formula; symmetry; system; functional; d_NN(Ir–Si) at q = +1 [Å]; off-center displacement of Ir (charge state +1) [Å]; d_NN(Ir–Si) at q = -1 [Å]; off-center displacement of Ir (charge state -1) [Å]
GeSi3; P-4m2; Ir on Si's site, an ordered alloy, on the 1c site with 4 Si neighbours at a mean 2.36 Å; DFT (r2SCAN); 2.31; 0.06; 2.29; 0.22
4H-silicon carbide; P63mc; iridium atom occupying a carbon lattice site (Ir_C), site 2a, first coordination shell 4 × Si, average site–Si distance 1.89 Å; DD-RSH-CAM; 2.19; 0.08; 2.22; 0.55